Simulation summary

RPBE on rescaled rev-vdW-DF2 geometries run on H at a subsurface interstitial site of Ti(0001), 1.9 H atoms/nm², most stable site up to 2.15 Å deep (remark: the same calculation in rev-vdW-DF2 missed its lab check on pure metals; magnetic, but relaxed without spin) finished: hydrogen absorption energy E_abs referenced to gas-phase 1/2 H2 (negative values are exothermic) = -0.30 eV, energy relative to the adsorbed state H* = 0.66 eV
BEEF-vdW on rescaled rev-vdW-DF2 geometries run on interstitial O atom in the subsurface layers of the Co/Si-terminated CoSi2(110) slab, 1.2 O atoms/nm², most stable site up to 2.15 Å deep (remark: the same calculation in rev-vdW-DF2 missed its lab check on pure metals) finished: O incorporation energy referenced to gaseous H2O minus H2 (negative means exothermic) = 1.52 eV, energy relative to the adsorbed state O* = 2.73 eV
BEEF-vdW on rescaled rev-vdW-DF2 geometries run on Al-terminated γ-TiAl(110) slab with Si in a subsurface interstitial position, indices of the four-atom cell, 1.5 Si atoms/nm², most stable site up to 2.15 Å deep (remark: the same calculation in rev-vdW-DF2 missed its lab check on pure metals; a whole plane shifted sideways, so it may depend on the slab's size; metastable, as a structure with a displaced host atom lies over 1 eV lower) finished: absorption energy (Si taken from solid Si, negative if exothermic) = 2.03 eV
rev-vdW-DF2 run on interstitial S in the subsurface of Si-terminated PtSi(011), axes b < a < c, 1.3 S atoms/nm², most stable site up to 2.37 Å deep (remark: this method missed its lab check on pure metals; a host atom moved far off its site; metastable, as a structure with a displaced host atom lies lower) finished: S incorporation energy referenced to gaseous H2S minus H2 (negative means exothermic) = 2.86 eV, energy relative to the adsorbed state S* = 3.84 eV
RPBE on rescaled rev-vdW-DF2 geometries run on subsurface interstitial P under the Mo/Si-terminated tetragonal MoSi2(110) surface, 1.9 P atoms/nm², most stable site 2.15 to 4.3 Å deep (remark: the same calculation in rev-vdW-DF2 missed its lab check on pure metals; metastable, as a structure with a displaced host atom lies over 1 eV lower) finished: phosphorus absorption energy (gas reference: PH3 minus 3/2 H2, negative for exothermic uptake) = 5.42 eV, energy relative to the adsorbed state P* = 6.77 eV
RPBE on rescaled rev-vdW-DF2 geometries run on δ-Ni2Si(100), Ni termination, with Cl in a subsurface interstitial site, axes b < a < c, 1.9 Cl atoms/nm², most stable site 2.15 to 4.3 Å deep (remark: the same calculation in rev-vdW-DF2 missed its lab check on pure metals; the clean slab may be magnetic; a whole plane shifted sideways, so it may depend on the slab's size; metastable, as a structure with a displaced host atom lies over 1 eV lower) finished: Cl absorption energy relative to gas-phase HCl − ½ H2 (negative = exothermic) = 6.54 eV
rev-vdW-DF2 run on interstitial hydrogen beneath the stepped Ir(211) surface, 1.4 H atoms/nm², most stable site 2.15 to 4.3 Å deep finished: hydrogen absorption energy E_abs referenced to gas-phase 1/2 H2 (negative values are exothermic) = 1.04 eV
BEEF-vdW on rescaled rev-vdW-DF2 geometries run on interstitial H atom in the subsurface layers of the Al/Ru-terminated RuAl(110) slab, 1.3 H atoms/nm², most stable site 2.15 to 4.3 Å deep (remark: the same calculation in rev-vdW-DF2 missed its lab check on pure metals) finished: hydrogen absorption energy E_abs referenced to gas-phase 1/2 H2 (negative values are exothermic) = 0.56 eV, energy relative to the adsorbed state H* = 1.05 eV